Computed values

a film of Sc on In2AsP (001) was studied in r2SCAN with HSE06 band edges (remark: this method failed a lab check: a barrier's change between two contacts on one III–V crystal; this method failed a lab check: a barrier's change between two nitrides or other such compounds on Si or Ge), where its electron barrier equals -0.27 eV and its hole barrier equals 1.02 eV.

Within r2SCAN+rVV10 with HSE06 band edges, R3m NiS(11-20) on I-43m Li3NbO4(110) (remark: this method failed a lab check: a barrier's change between two metals on one substrate) is found to have an electron barrier of 2.25 eV and a hole barrier of 3.23 eV.

Within r2SCAN+rVV10 with HSE06 band edges, Co(0001) on LiYF4(112) (scheelite structure) is found to have an electron barrier of 4.05 eV.

Within r2SCAN with HSE06 band edges, a film of ZrC on Ge (111) (remark: this method failed its lab check) is found to have an electron barrier of 0.42 eV and a hole barrier of 0.23 eV.

Pnma LaYO3 (001) covered by Pm-3m NiAl (110) was studied in r2SCAN+rVV10 with HSE06 band edges (remark: this method failed a lab check: a barrier's change between two metals on one substrate), where its electron barrier equals 2.82 eV and its hole barrier equals 3.54 eV.

a film of Tl on BAs (001) was studied in r2SCAN with HSE06 band edges (remark: this method failed a lab check: a barrier's change between two contacts on one III–V crystal; this method failed a lab check: a barrier's change between two nitrides or other such compounds on Si or Ge), where its electron barrier equals 1.59 eV and its hole barrier equals 0.17 eV.

Ir(111) on YF3(001) (β-YF3 structure) was studied in r2SCAN+rVV10 with HSE06 band edges, where its electron barrier equals 5.10 eV.

Within r2SCAN with HSE06 band edges, a film of YSe on 3C-SiC (110) (remark: this method failed its lab check) is found to have an electron barrier of 0.68 eV and a hole barrier of 1.54 eV.

Within r2SCAN+rVV10 with HSE06 band edges, Fd-3m C (110) covered by R-3m PdCoO2 (01-12) (remark: this method failed a lab check: a barrier's change between two metals on one substrate) is found to have an electron barrier of 3.65 eV and a hole barrier of 1.65 eV.

a film of WSi2 on Si (001), with segregated Se was studied in r2SCAN with HSE06 band edges (remark: this method failed its lab check), where its electron barrier equals 0.54 eV and its hole barrier equals 0.57 eV.

Within r2SCAN with HSE06 band edges, LaPb3 on Ge(110) (remark: this method failed its lab check) is found to have an electron barrier of 0.62 eV and a hole barrier of 0.03 eV.

Within r2SCAN with HSE06 band edges, a film of V3Ir on Si (111) (remark: this method failed its lab check) is found to have an electron barrier of 0.53 eV and a hole barrier of 0.58 eV.

Within DFT-HSE06, Cl as an interstitial at the interface of MoSi2(110) on Si(111) (1.95×10¹⁴ per cm²) (remark: another sort of site lies lower; a nearly equal site gives another shift; a lone dopant may differ; an idealized interface; the same calculation in r2SCAN failed its lab check) is found to have an electron barrier of 0.55 eV and a hole barrier of 0.60 eV.

Within r2SCAN with HSE06 band edges, a film of Sc3In on SiGe (110) (remark: this method failed its lab check) is found to have an electron barrier of 0.31 eV and a hole barrier of 0.72 eV.

Within r2SCAN+rVV10 with HSE06 band edges, R-3m UO2F2 (0001) covered by P-3m1 PtTe2 (0001) (remark: this method failed a lab check: a barrier's change between two metals on one substrate) is found to have an electron barrier of 0.88 eV and a hole barrier of 3.42 eV.

a film of PtGe on AlGaSb2 (001) was studied in r2SCAN with HSE06 band edges (remark: this method failed a lab check: a barrier's change between two contacts on one III–V crystal; this method failed a lab check: a barrier's change between two nitrides or other such compounds on Si or Ge), where its electron barrier equals 0.53 eV and its hole barrier equals 0.32 eV.

a film of Mg2Au on 4H-SiC (0001) was studied in r2SCAN with HSE06 band edges (remark: this method failed its lab check), where its electron barrier equals 1.19 eV and its hole barrier equals 1.95 eV.

Co(0001) on HfO2(111) (baddeleyite structure) was studied in r2SCAN+rVV10 with HSE06 band edges, where its electron barrier equals 2.01 eV.

Within r2SCAN with HSE06 band edges, a film of Gd3Si5 on AlGaN2 (000-1) (remark: this method failed its lab check; 4f levels left out) is found to have an electron barrier of 1.26 eV and a hole barrier of 2.93 eV.

Within r2SCAN with HSE06 band edges, TiRe on GaSb(110) (remark: this method failed its lab check) is found to have an electron barrier of 0.26 eV and a hole barrier of 0.28 eV.

I41/a BaWO4 (101) covered by P-3m1 PtSe2 (0001) was studied in r2SCAN+rVV10 with HSE06 band edges (remark: this method failed a lab check: a barrier's change between two metals on one substrate), where its electron barrier equals 4.08 eV and its hole barrier equals 2.14 eV.

Within r2SCAN with HSE06 band edges, Ti4P3 on Ge(110) (remark: this method failed its lab check) is found to have an electron barrier of 0.53 eV and a hole barrier of 0.13 eV.

Within r2SCAN+rVV10 with HSE06 band edges, Pna21 MgSiN2 (100) covered by I4/mcm Fe2B (101) (remark: this method failed a lab check: a barrier's change between two metals on one substrate) is found to have an electron barrier of 2.98 eV and a hole barrier of 2.61 eV.

Co (0001) on a rock salt-structured ScN (001) substrate was studied in r2SCAN+rVV10 with HSE06 band edges, where its electron barrier equals -0.14 eV.

Ni(111) on B2O3(01−11) (trigonal boria structure) was studied in r2SCAN+rVV10 with HSE06 band edges, where its electron barrier equals 3.50 eV.

Within r2SCAN+rVV10 with HSE06 band edges, P4/nmm WO3 (001) covered by Fm-3m HfC (100) (remark: this method failed a lab check: a barrier's change between two metals on one substrate) is found to have an electron barrier of -0.37 eV and a hole barrier of 2.04 eV.

Pnna GeAsSe (001) covered by Fm-3m Cu (100) was studied in r2SCAN+rVV10 with HSE06 band edges (remark: this method failed a lab check: a barrier's change between two metals on one substrate), where its electron barrier equals 0.91 eV and its hole barrier equals 1.37 eV.

Within r2SCAN with hybrid band edges, the ML MoS2/La0.7Nb0.3O1.8 interface (remark: a learned potential made the glass; this method failed its lab check) is found to have an electron barrier of 3.017 eV and a hole barrier of 0.274 eV.

a film of NiSi2 on Si (001), with segregated Y was studied in r2SCAN with HSE06 band edges (remark: this method failed its lab check), where its electron barrier equals -0.03 eV and its hole barrier equals 1.15 eV.

P4/nmm Ba2OTe (001) covered by Fm-3m Co (100) was studied in r2SCAN+rVV10 with HSE06 band edges (remark: this method failed a lab check: a barrier's change between two metals on one substrate), where its electron barrier equals -0.02 eV and its hole barrier equals 2.44 eV.

Within r2SCAN+rVV10 with HSE06 band edges, ML antimonene on a W (110) electrode (remark: this method failed a lab check: a barrier's change between two contacts, against spectra) is found to have an electron barrier of 0.879 eV and a hole barrier of 0.59 eV.

type-A NiSi2(111)/Si(111) interface with Sb substituted for Si (1.95×10¹⁴ per cm²) was studied in DFT-HSE06 (remark: a nearly equal site gives another shift; a lone dopant may differ; an idealized interface; the same calculation in r2SCAN failed its lab check), where its electron barrier equals 0.40 eV and its hole barrier equals 0.75 eV.